Computed values

[r2SCAN meta-GGA] Al2C2CrTa3 (P3m1, trigonal): mean spins with what they induce (Cr) = 2.31 μB
[r2SCAN+U] As2CuO8Sr2 (C2/m, monoclinic): mean spins with what they induce (Cu) = 1 μB
[r2SCAN meta-GGA] Ba3Fe2HfO9 (P-3m1, trigonal): mean spins with what they induce (Fe) = 3.98 μB
[r2SCAN+U] CuEr2Ge4O12 (P-1, triclinic): mean spins with what they induce (Cu) = 1 μB
[r2SCAN meta-GGA] ZrTi2V (P4/mmm): mean spins with what they induce (V) = 3.21 μB
[r2SCAN+U] Na2Li2CoTeO6 (C2): mean spins with what they induce (Co) = 3 μB
[r2SCAN+U] AcCoF6 (C2/m): mean spins with what they induce (Co) = 4 μB
[r2SCAN+U+rVV10] CaCl5InMn (C2/c, monoclinic): mean spins with what they induce (Mn) = 5 μB